Calculated properties

At the r2SCAN+rVV10 level, a slab model of the monoclinic ZrO2 (111) surface (P21/c, free-standing, 5 cation layers) (2×1 cell, bare) (remark: the same calculation in HSE06 missed its lab check; the k-mesh can miss a band edge) shows an ionisation energy (from the bulk band edge, mean of both faces) of 7.21 eV.